Co$_{4}$Pt$_{5}$Cu (P4/mmm), +1% isotropic strain within the (001) plane
functional: GGA-PBEsol
density of states within about 0.2 eV of the Fermi level: 1.059 states/eV per atom
spin polarisation near the Fermi level: -60.17 %
largest spin moment on one atom: 1.898 μB
orbital moment of the most magnetic element: 0.082 μB
energy relative to the unstrained cell: 2.719 meV/atom
mean in-plane stress, positive in tension: 3.196 GPa

MnFe$_{3}$Al$_{2}$ (Cmmm), at a pressure of 8 GPa
functional: TASK
density of states within about 0.2 eV of the Fermi level: 0.902 states/eV per atom
spin polarisation near the Fermi level: -46.65 %
largest spin moment on one atom: 2.703 μB

KCaNb2O6 (Cmmm)
functional: DFT-LDA
density of states within about 0.2 eV of the Fermi level: 0.176 states/eV per atom

K3MoTe4 (I-43m)
functional: r²SCAN
density of states within about 0.2 eV of the Fermi level: 0.436 states/eV per atom
spin polarisation near the Fermi level: 100 %
largest spin moment on one atom: 0.975 μB